Simulation summary

Crystal	Symmetry	Functional	Remark	Result	measured
TiMnCa$_{2}$O$_{6}$	P2$_{1}$/c	HSE06	-	electronic permittivity 5.74; refractive index 2.40; birefringence 0.014; reflectance below the gap 0.169; electronic polarisability 15.7 Å³ per formula unit	-
PbLiP$_{3}$O$_{9}$	P-1	HSE06	-	electronic permittivity 2.81; refractive index 1.68; birefringence 0.030; reflectance below the gap 0.064; electronic polarisability 16.0 Å³ per formula unit	-
Nd3NiAlS7	P63	HSE06	-	electronic permittivity 6.34; refractive index 2.52; birefringence 0.021; reflectance below the gap 0.186; electronic polarisability 40.0 Å³ per formula unit	-
CoCaP$_{2}$O$_{7}$	P-1	HSE06	-	electronic permittivity 2.86; refractive index 1.69; birefringence 0.017; reflectance below the gap 0.066; electronic polarisability 11.5 Å³ per formula unit	-
Sr$_{2}$Sc$_{2}$B$_{4}$O$_{11}$	P-1	r2SCAN	-	electronic permittivity 3.17; ionic permittivity 8.23; refractive index 1.78; birefringence 0.118; reflectance below the gap 0.079; electronic polarisability 22.1 Å³ per formula unit	-
NiNF	P-3m1	r2SCAN+rVV10 and HSE06	-	electronic permittivity 4.51; ionic permittivity 2.32; refractive index 2.12; birefringence 0.386; reflectance below the gap 0.129; electronic polarisability 3.77 Å³ per formula unit	-
CaAs$_{2}$O$_{6}$	P-31m	r2SCAN	-	electronic permittivity 3.35; ionic permittivity 6.37; refractive index 1.83; birefringence 0.171; reflectance below the gap 0.086; electronic polarisability 10.8 Å³ per formula unit	refractive index = 1.635 (at 589 nm, greatest principal value)
Mg3(BO3)(OH)3	P63/m	HSE06	-	electronic permittivity 2.56; refractive index 1.60; birefringence 0.031; reflectance below the gap 0.053; electronic polarisability 9.05 Å³ per formula unit	-
Bi2ZrO5	Pnma	r2SCAN	has imaginary modes	electronic permittivity 6.70; refractive index 2.59; birefringence 0.181; reflectance below the gap 0.196; electronic polarisability 16.7 Å³ per formula unit; highest polar longitudinal frequency 636 cm-1	-
Fe$_{5}$O$_{7}$	Cm	HSE06	-	electronic permittivity 6.80; refractive index 2.61; birefringence 0.274; reflectance below the gap 0.199; electronic polarisability 18.5 Å³ per formula unit	-
NbLiCs$_{2}$S$_{4}$	P-1	HSE06	-	electronic permittivity 3.72; refractive index 1.93; birefringence 0.044; reflectance below the gap 0.101; electronic polarisability 27.6 Å³ per formula unit	-
La$_{2}$SeF$_{4}$	R-3m	r2SCAN	-	electronic permittivity 4.09; ionic permittivity 11.7; refractive index 2.02; birefringence 0.077; reflectance below the gap 0.114; electronic polarisability 14.3 Å³ per formula unit	-
melilite CoSr$_{2}$Ge$_{2}$O$_{7}$	-	r2SCAN+U and HSE06	-	electronic permittivity 2.98; ionic permittivity 6.11; refractive index 1.73; birefringence 0.013; reflectance below the gap 0.071; electronic polarisability 16.9 Å³ per formula unit	-
LiAl$_{2}$O$_{6}$H$_{6}$Cl	P6$_{3}$/mcm	r2SCAN and r2SCAN+rVV10	-	electronic permittivity 2.37; ionic permittivity 4.37; refractive index 1.54; birefringence 0.045; reflectance below the gap 0.045; electronic polarisability 11.8 Å³ per formula unit	-
Ta$_{2}$SnBa$_{3}$O$_{9}$	P-3m1	HSE06	-	electronic permittivity 4.76; refractive index 2.18; birefringence 0.071; reflectance below the gap 0.138; electronic polarisability 30.7 Å³ per formula unit	-
TlCrO3	Pnma	r2SCAN+U and HSE06	-	electronic permittivity 6.18; ionic permittivity 16.0; refractive index 2.49; birefringence 0.069; reflectance below the gap 0.182; electronic polarisability 8.38 Å³ per formula unit	-
TaNbO5	Cc	r2SCAN	-	electronic permittivity 5.09; ionic permittivity 31.3; refractive index 2.26; birefringence 0.274; reflectance below the gap 0.149; electronic polarisability 12.6 Å³ per formula unit	-
Cr$_{3}$Sr$_{5}$O$_{12}$F	P2$_{1}$	r2SCAN+U and HSE06	-	electronic permittivity 3.22; refractive index 1.80; birefringence 0.022; reflectance below the gap 0.081; electronic polarisability 32.4 Å³ per formula unit; highest polar longitudinal frequency 909 cm-1	-
RuZnSbO$_{6}$	P4$_{2}$nm	r2SCAN and HSE06	-	electronic permittivity 6.11; ionic permittivity 14.3; refractive index 2.47; birefringence 0.202; reflectance below the gap 0.180; electronic polarisability 14.9 Å³ per formula unit	-
Ga$_{4}$Ba$_{5}$Te$_{4}$S$_{7}$	Imm2	HSE06	-	electronic permittivity 5.73; refractive index 2.39; birefringence 0.250; reflectance below the gap 0.169; electronic polarisability 86.0 Å³ per formula unit	-
ScBiO$_{4}$	Cmmm	HSE06	-	electronic permittivity 4.79; refractive index 2.19; birefringence 0.267; reflectance below the gap 0.139; electronic polarisability 10.3 Å³ per formula unit	-
MnCsCl$_{3}$	R-3m	r2SCAN+U+rVV10 and HSE06	-	electronic permittivity 2.96; ionic permittivity 4.39; refractive index 1.72; birefringence 0.033; reflectance below the gap 0.070; electronic polarisability 13.0 Å³ per formula unit	refractive index = 1.7197 (I, at 629 nm, along c)
Li5ReO6	C2/m	r2SCAN	-	electronic permittivity 4.13; ionic permittivity 16.2; refractive index 2.03; birefringence 0.072; reflectance below the gap 0.116; electronic polarisability 12.5 Å³ per formula unit	-
TiCoSr$_{2}$O$_{6}$	Fm-3m	r2SCAN+U and HSE06	-	electronic permittivity 6.82; ionic permittivity 50.8; refractive index 2.61; birefringence 0.000; reflectance below the gap 0.199; electronic polarisability 17.7 Å³ per formula unit	-